Calculated properties

compound & case & method & remark & result \\
\hline
oxidation of the Si–Si bond in the silicon cluster model Si(OH)$_{3}$–SiH(SiH$_{3}$)$_{2}$ by aqueous peracetic acid & reactants plus 3 explicit H2O, etchant conc. 1 M, multistep oxidative route & PBE0-D3(BJ)/SMD//B3LYP-D4 & this method missed its lab check & Gibbs energy barrier at 25 °C (largest rise from the reactants or any minimum reached first) 67.5 kJ/mol; log10 of the Eyring rate per bond in s⁻¹ (25 °C, 1 mol/L of etchant) 1.0 \\
ZrO$_{2}$(001) (monoclinic, clean surface) & surface O atom (bonded to H and 2 Zr; donating an H bond to O; 0.1 Å above the adsorbate-free surface's top heavy atom) beside reacted EtOH (split into C2H5O (on Zr) and H (on O)), areal coverage of 0.93 per square nanometer & PBEsol ΔSCF on r2SCAN+rVV10 geometries & its lab check passed, but had no case like this; the surface is metastable, as it has a lower form; other products may be lower & core-level O 1s binding energy (from the vacuum level of the adsorbate-free surface, calibrated to one measured line) 537.09 eV; core-level O 1s binding-energy shift (relative to the substrate's own line) 1.27 eV \\
gaseous Sb(SH)3 & name: tris(sulfanyl)antimony & G0W0@ωB97X-D3(BJ)//ωB97X-D3(BJ) & not checked against measurements & binding energy of occupied level 8 (counted from the highest, with levels of like energy grouped) 17.4 eV; binding energy of occupied level 9 (counted from the highest, with levels of like energy grouped) 22.3 eV; binding energy of occupied level 10 (counted from the highest, with levels of like energy grouped) 23.5 eV \\
amorphous In-Ga-O with In:Ga = 1:2 & In atom (neighbours O at 2.09, 2.11, 2.16, 2.20, 2.22 and 2.26 Å; nearest metal Ga at 3.07 Å), defect-free, melt-quenched sample 6 & r2SCAN & not checked against measurements; a learned potential made the glass & initial-state In 1s binding-energy shift (relative to its element's mean in the defect-free film) -0.06 eV \\